ordered GaP0.5As0.25Sb0.25 (I-4) | PBEsol | unit cell dimension a: 5.663 Å | lattice parameter c: 11.27 Å | density: 4.938 g/cm³ | mean nearest-neighbour distance: 2.406 Å | average distance d_avg from Ga to the 4 nearest atoms: 2.452 Å
PdAuCu2Sn4 (Pmm2), (2,2) superlattice | PBE | volume per atom: 20.9 Å³/atom
HfTiGe2 (Amm2) | optB86b-vdW | enthalpy of formation: -0.50 eV per atom
MnS2, sheet | PBEsol (remark: not the ground state) | electronic DOS in a window of about ±0.2 eV centered on the Fermi energy: 0.359 states/eV per atom | DOS spin polarization near EF: -24.65 % | largest atomic spin magnetic moment: 2.724 μB
Mg3Sb2As2P2 (P-42m), (2,2) superlattice | rVV10 | volume per atom: 27.8 Å³/atom
ordered In0.5Ga0.5S, two-dimensional structure, bilayer, one layer rotated by 180°, S at the hollow site | PBE+D3(BJ) | bilayer E_bind per unit area: 0.285 J/m^2
HfVAl2Sb2 (F222) | PBEsol | theoretical band-gap energy: 0.00 eV
LiLaCdAs2 (Pmmm) | PBEsol | electronic DOS in a window of about ±0.4 eV centered on the Fermi energy: 0.336 states/eV per atom
Bi2Se2Te, two-dimensional structure, bilayer, 0° twist, Se atop Se | PBE+rVV10L | valence band maximum below the vacuum level: 5.66 eV
Ag2InSn (P2/c), (2,2) superlattice | PBEsol | electronic DOS in a window of about ±0.4 eV centered on the Fermi energy: 0.341 states/eV per atom
ZrAsBr, two-dimensional structure, 2L, θ = 180°, As atop As | PBE+D3(BJ) | unit cell dimension a: 3.779 Å | mean nearest-neighbour distance: 2.691 Å | separation of the outermost nuclei along the surface normal: 9.712 Å | interlayer separation d (center to center): 6.428 Å
SnS2, sheet | HSE06@PBE | theoretical band-gap energy: 2.37 eV
Li3PSe2S2 (P-42m), (2,2) superlattice | PBE | volume per atom: 21.6 Å³/atom
ordered Mo0.5W0.5B2 (P-3m1), (4,4) superlattice | PET-MAD-S 1.6 (machine-learned potential) | enthalpy of formation: -0.41 eV per atom
CoPdPtNi2 (Pc), (2,2) superlattice | PBEsol | average distance d_avg from Pt to the 12 nearest atoms: 2.619 Å | average distance d_avg from Pd to the 12 nearest atoms: 2.621 Å
LaBiTe2F2 (P3m1), (1,1) superlattice | PET-MAD-S 1.6 (machine-learned potential) | volume per atom: 27.5 Å³/atom